Simulation summary

Task: estimate the SCAN+rVV10 result for LuScSb in #139.
Answer: energy of formation -0.81 eV per atom

Q: What does DFT-r2SCAN give for Na2HgMnCl6 in R3 (spins ferromagnetic)?
A: The net moment is 0.50 μB per atom.

Q: What does SCAN give for TiRuAl in #38?
A: The density of states within about 0.4 eV of the Fermi level is 0.893 states/eV per atom.

Q: What does HSEsol give for LiZrCoSi in #216 (remark: without LO-TO splitting)?
A: The top optical phonon is 496 cm⁻¹.

Task: estimate the DFT-PBEsol result for ScNi2Si3 in I4/mmm.
Answer: theoretical band gap 0.00 eV

Task: estimate the DFT-PBEsol result for TiIrSi in Pnma (+0.5% uniaxial strain along [001]).
Answer: volume 14.3 Å³ per atom

Q: What does r2SCAN+SOC give for CuAuSn in #139 (+1.2% strain applied along the [100] axis)?
A: The density of states within about 0.2 eV of the Fermi level is 0.290 states/eV per atom.

Task: estimate the DFT-r2SCAN result for AgCu in P4/mmm.
Answer: volume 14.4 Å³ per atom

Task: estimate the DFT-r2SCAN result for C14 TaCo2 in P63/mmc (+0.5% biaxial strain in the (0001) plane).
Answer: density of states within about 0.4 eV of the Fermi level 1.347 states/eV per atom, energy relative to the unstrained cell 0.998 meV/atom and mean in-plane stress, positive in tension 2.533 GPa

Task: estimate the PET-OMat-S (machine-learned potential) result for CeFeSi in #129 ((001) in-plane biaxial strain of +1.5%).
Answer: volume 18.4 Å³ per atom

Task: estimate the optB88-vdW result for Sn$_2$Nb$_2$O$_7$ in #12.
Answer: hole mass (harmonic mean over directions) 0.762 m_e

Task: estimate the DFT-r2SCAN result for Pd$_2$NiSi$_2$ in #156 (remark: doubtful: it includes the strain energy of another functional's geometry).
Answer: energy of formation -0.09 eV per atom

Q: What does DFT-PBEsol give for CsNaInBi in #160?
A: The mean electron mass is 0.34 electron masses.

Q: What does DFT-r2SCAN give for BaTi$_2$O$_5$ in #62 ((100) in-plane biaxial strain of +0.75%)?
A: The mean electron mass is 2.16 electron masses.

Task: estimate the DFT-PBEsol result for YSbSe$_3$ in #9 (remark: doubtful: the gap is so narrow that the bands may be inverted).
Answer: mean electron mass 0.35 electron masses

Q: What does DFT-r2SCAN give for IrCoAl$_2$ in #123 ((001) in-plane biaxial strain of +2%)?
A: The lattice constant a is 2.989 Å, the lattice constant c is 5.715 Å, the density is 9.924 g/cm³, the mean distance to the nearest neighbour is 2.528 Å, the shortest distance from Co to its first shell of neighbours is 2.505 Å and the longest distance from Co to its first shell of neighbours is 2.505 Å.